| compound | space group | system | theory | result |
|---|---|---|---|---|
| Zn2RbCsP2(11-20) slab | P-3m1 | 6.1 Å film | HISS | calculated band gap 1.91 eV |
| AlCoIrTa | P4mm | - | TASK | density of states within about 0.4 eV of the Fermi level 0.555 states/eV per atom |